Computed values

| compound | symmetry | system | method | remark | electron effective mass [mₑ] | experiment |
|---|---|---|---|---|---|---|
| WMoS3Se | Cm, No. 8 | +3% biaxial strain in the (100) plane | PBE+D3(BJ) | doubtful: the gap is so narrow that the bands may be inverted | 0.50 | - |
| Ge2NBr | Pmn21, No. 31 | - | GGA-PBE | - | 0.30 | - |
| Ta2O5 | Cmmm | +0.5% biaxial strain in the (001) plane | GGA-PBEsol | doubtful | 0.39 | - |
| ordered Ge0.75Si0.25O2 | C2, No. 5 | +1% uniaxial strain along [100] | GGA-PBE | - | 0.52 | - |
| Cd2ZnS2Se | Imm2, No. 44 | - | GGA-PBEsol | - | 0.10 | - |
| BaSrZrTiO6 | Pmmm, No. 47 | - | GGA-PBEsol | - | 0.59 | - |
| SiO2 | C2/c, No. 15 | -0.8% uniaxial strain along [001] | GGA-PBEsol | - | 0.55 | SiO2 (amorphous): electron mass 0.5 m_e (film, tunnelling effective mass, thermally grown thin oxide, Fowler-Nordheim tunnelling) |
| NbW2ReS8 | Pmm2, No. 25 | +1.6% uniaxial strain along [001] | GFN1-xTB (tight binding) | doubtful: it relaxed to a cell whose proportions differ from the given one's by over 8% | 1.94 | - |
| MgZnNBr | R3m, No. 160 | - | PBE+D3(BJ) | - | 0.16 | - |
| HfZrGeSnO8 | I-4, No. 82 | - | GGA-PBE | - | 0.50 | - |
| defect stannite ZnGa2Se4 | - | - | DFT-LDA | - | 0.10 | - |
| Li8HfO6 | R-3, No. 148 | +2% biaxial strain in the (0001) plane | GGA-PBEsol | - | 0.62 | - |
| wurtzite AlN | P63mc, No. 186 | at 6 GPa | r²SCAN+D4 | - | 0.32 | - |
| TiSiO4 | P2 | +3% biaxial strain in the (010) plane | GGA-PBE | doubtful | 6.22 | - |
| brookite TiO2 | Pbca | +3% uniaxial strain along [010] | GGA-PBE | doubtful | 1.70 | unstrained TiO2 (anatase, I41/amd): electron mass 1 m_e (smallest effective mass, slightly oxygen-deficient) |
| Y2GeSiO7 | C2/m, No. 12 | - | r²SCAN | - | 0.49 | - |
| Sn2HfZrO6 | P4/mmm, No. 123 | - | r²SCAN | doubtful | 0.27 | - |
| WMoS2Se2 | Cm | +3.6% uniaxial strain along [001] | PBE+D3(BJ) | doubtful | 0.71 | - |
| ordered Ge0.4Sn0.6O2 | Cmmm, No. 65 | - | r²SCAN | - | 0.22 | - |
| CsLuTi2O6 | Amm2, No. 38 | at 4.5 GPa | AM05 | - | 1.49 | - |
| Pb2HfSnO6 | P4/mmm, No. 123 | - | GGA-PBE | - | 0.28 | - |
| CsO | Immm, No. 71 | +3% uniaxial strain along [001], other dimensions held | GGA-PBEsol | - | 0.59 | - |
| MgGeO2 | P4mm, No. 99 | - | DFT-LDA | - | 0.68 | - |
| Ge4N4OS | Cm, No. 8 | - | GGA-PBEsol | - | 0.29 | - |